DFT results

ordered ZnSnAs$_{0.5}$Sb$_{1.5}$ [C2], Bi$_\text{Sb}$ defect (site 1 of 2), 1 in 12 by DFT-HSE06 → substitution energy 0.32 eV
Ca5Ag4Zn [P4/mmm], (110) surface, 5.2 Å film by DFT-r2SCAN (remark: doubtful) → density of states within about 0.2 eV of the Fermi level 0.794 states/eV per atom
Co$_{4}$FeMn$_{5}$ [P4/mmm] by MEAM (force field) → volume 11.5 Å³ per atom
NbK$_{2}$FrO$_{4}$ [I-42m], (100)-oriented surface, 6.5 Å film by DFT-PBEsol → surface energy 0.31 J/m²
NiTaSi [R-3m], (10-11)-oriented surface, 6.6 Å film by MS-PBEl → density of states within about 0.2 eV of the Fermi level 0.851 states/eV per atom
BaZn2O3 [Immm] by DFT (LDA) → computed widest gap near the Fermi level 1.519 eV, computed gap between filled and empty levels 1.519 eV
LiBrF4 [I-4] by SevenNet-l3i5 (machine-learned potential) → formation energy -1.69 eV per atom
InAuTe$_{2}$ [Pbcn], Li$_\text{i}^{0}$ defect, 32-atom cell, from the pure elements by rev-vdW-DF2 (remark: doubtful: it includes the strain energy of another functional's geometry) → formation energy -0.68 eV
L12 GaFe$_{3}$, (311)-oriented surface, 5.4 Å film by r²SCAN+rVV10 → density of states within about 0.2 eV of the Fermi level 0.615 states/eV per atom, spin polarisation near the Fermi level -47.81 %, largest spin moment on one atom 3.022 μB
NbRhNi [Amm2], (010) surface, 7.2 Å film by DFT-r2SCAN → mean distance to the nearest neighbour 2.498 Å, distance between the film's outermost nuclei 5.347 Å, shortest distance between two atoms 2.464 Å
orthorhombic MgSiN$_{2}$ [Pna2$_{1}$], Mn$_\text{Mg}$ defect, 1 in 8 by PET-OMat-S (machine-learned potential) → substitution energy 2.14 eV
In$_{2}$BSb$_{3}$ [I-4m2], (100)-oriented surface, 6.4 Å film by DFT-HSE06 → computed band gap 0.00 eV
ZrP2O6F2, Cl substituting for F in a sheet, 1 in 6 by DFT-PBEsol (remark: doubtful) → ionization potential 7.76 eV
SnNbS$_{2}$Se$_{2}$ [P-3m1], Sb$_\text{Sn}$ defect, 1 in 4 by optB88-vdW (remark: doubtful: it includes the strain energy of another functional's geometry) → substitution energy 0.96 eV
AlIn$_{2}$PAs$_{2}$ [I-4m2] by DFT-PBEsol → mean electron effective mass 0.05 electron masses
Pt$_{5}$Ge [C2/m], (110)-oriented surface, 8.9 Å film by DFT-PBEsol → density of states within about 0.2 eV of the Fermi level 0.967 states/eV per atom
SnWS$_{2}$Se$_{2}$ [P-6m2], Pb$_\text{Sn}$ defect, 1 in 4 by HSE06+D3(BJ) → substitution energy 0.97 eV
Y4ScAg5 [P4/mmm], (110) surface, 5.0 Å film by DFT-HSE06 → work function 3.24 eV
A15 Nb3Sn [Pm-3n], La substituting for Nb, 1 in 24 by DFT-HSE06 → substitution energy 2.06 eV
Sn$_{2}$Ag$_{4}$La$_{3}$Ge$_{2}$ [C2/m] by DFT-HSE06 → density of states within about 0.4 eV of the Fermi level 0.221 states/eV per atom
Li$_{2}$CsH$_{6}$N$_{3}$ [Cmcm], P$_\text{N}$ defect (5-fold site), 1 in 12 by DFT-r2SCAN → lattice constant a 8.942 Å, lattice constant b 11.32 Å, lattice constant c 5.429 Å, mean distance from the doped site to its 2 nearest neighbours 1.413 Å, change in volume per atom 5.836 %
Rh$_{3}$ZrGe$_{2}$ [P6$_{3}$/mmc], (10-10)-oriented surface, 3.7 Å film by DFT-r2SCAN → mean distance to the nearest neighbour 2.490 Å, distance between the film's outermost nuclei 2.337 Å, shortest distance between two atoms 2.397 Å
HfZrSe3Te [C2/m], neutral Hf-on-Zr antisite (next to 6 Se), 36-atom cell, from the pure elements by MACE-MPA-0+D3(BJ) (machine-learned potential) → formation energy -0.07 eV
AlAsSiS [P3m1], sheet, 1 layer by rVV10 (remark: doubtful) → electron affinity 3.90 eV
ScSi2NbO8 [I-4], neutral F interstitial, 48-atom cell, from the pure elements by DFT-r2SCAN → formation energy 1.95 eV
ordered ScP$_{0.5}$As$_{0.5}$ [R-3m], (11-20)-oriented surface, 5.6 Å film by HISS (remark: doubtful: it includes the strain energy of another functional's geometry) → surface energy 1.77 J/m²
rock salt SnTe, Pt$_\text{Sn}$ defect, 1 in 16 by DFT-HSE06 → computed gap between filled and empty levels 0.000 eV
Al$_{2}$CuNiRu [I4mm], (110)-oriented surface, 4.2 Å film by AM05 → work function 4.68 eV
MnRh6SiAs3 [#187], Vac_Rh^{0} defect (4-fold site), 33-atom cell, from the pure elements by DFT-HSE06 (remark: doubtful: it includes the strain energy of another functional's geometry) → formation energy 2.06 eV
Cu$_{3}$NiCo [I4mm] by PBEsol+DMFT → largest lasting moment of a d shell in the paramagnet 1.136 μB, largest instantaneous moment of a d shell 1.686 μB, mass enhancement of the quasiparticles 2.756
Ti2CoNi2Si4 [P3m1], neutral Ni vacancy (next to 5 Si and 3 Ti), 36-atom cell, from the pure elements by DFT (LDA) (remark: doubtful: it includes the strain energy of another functional's geometry) → formation energy 2.50 eV
NaO$_{2}$Br [P2$_{1}$/c] by DFT-HSE06 → computed smallest direct gap 3.784 eV